vapor-phase conversion of WOF4 and GeH3 into WOF3 and GeH3F by an abstraction mechanism; transition-state theory with Eckart tunneling on CCSD(T)//ωB97X-D3(BJ) (remark: not checked against measurements; strong spin-orbit coupling is left out; its basis overbinds saddles with such heavy atoms, so the barrier is probably too low); log10 of the high-pressure-limit rate constant (cm³ molecule⁻¹ s⁻¹) at 100 °C -18.2; log10 of the high-pressure-limit rate constant (cm³ molecule⁻¹ s⁻¹) at 200 °C -17.1; log10 of the high-pressure-limit rate constant (cm³ molecule⁻¹ s⁻¹) at 300 °C -16.3; log10 of the high-pressure-limit rate constant (cm³ molecule⁻¹ s⁻¹) at 400 °C -15.7